Calculated properties

We ran optB88-vdW//rev-vdW-DF2 on the surface reaction CH₂CNC_ads → CH₂C_ads + CN_ads over Ru(0001) (remark: the same calculation in rev-vdW-DF2 missed its lab check) and found that its activation barrier from the adsorbed reactant is 0.44 eV.
When SiH₃SiH₂(a) → SiH₃(a) + SiH₂(a) at the Si-terminated NbSi₂(101̄2) surface is calculated with r2SCAN+rVV10//rev-vdW-DF2 (remark: the same calculation in rev-vdW-DF2 missed its lab check; the surface itself rearranges; the barrier may be far too high, as the path may not begin at the reactant's lowest pose), the activation barrier from the adsorbed reactant is 0.93 eV.
When the conversion of adsorbed Ti(NH₂)I₄ to adsorbed Ti(HI)(NH)I₃ on the N/Ti-terminated TiN(100) surface is calculated with RPBE//rev-vdW-DF2 (remark: further bonds break past the saddle), the activation barrier from the adsorbed reactant is 1.17 eV.
When cleavage of the bond between Al and one CH₃CH(CH₂)CH₃ ligand in Al(CH₃CH(CH₂)CH₃)2(Me-amd)* yielding Al(CH₃CH(CH₂)CH₃)(Me-amd)* and CH₃CH(CH₂)CH₃* on the Al/Ni termination of NiAl(110) (Me-amd: N,N'-dimethylacetamidinate) is calculated with optB88-vdW//rev-vdW-DF2 (remark: the same calculation in rev-vdW-DF2 missed its lab check), the activation barrier from the adsorbed reactant is 0.30 eV and the energy of the transition state relative to the gas-phase reactant is -1.36 eV.
When CC(C)O* dissociation into CCO* and C* on Mo(321) is calculated with optB88-vdW//rev-vdW-DF2 (remark: the same calculation in rev-vdW-DF2 missed its lab check), the activation barrier from the adsorbed reactant is 1.03 eV.
When *CH₂NCH → *CHNCH + *H on the Al/Co-terminated CoAl(110) facet is calculated with rev-vdW-DF2 (remark: this method missed its lab check), the activation barrier from the adsorbed reactant is 0.90 eV.
We ran optB88-vdW//rev-vdW-DF2 on the SiCl₃CH₃_ads → CH₃_ads + SiCl₃_ads step on the Ru/Si-terminated surface of CsCl-type RuSi(110) (remark: the same calculation in rev-vdW-DF2 missed its lab check; DFT didn't follow the whole path; an earlier saddle may be higher; further bonds break past the saddle) and found that its activation barrier from the adsorbed reactant is 0.89 eV and its energy of the transition state relative to the gas-phase reactant is 0.36 eV.
We ran optB88-vdW//rev-vdW-DF2 on the reaction SiHF* → SiF* + H* on Si-terminated tetragonal MoSi2(112) (remark: the same calculation in rev-vdW-DF2 missed its lab check; the surface itself rearranges) and found that its activation barrier from the adsorbed reactant is 0.72 eV.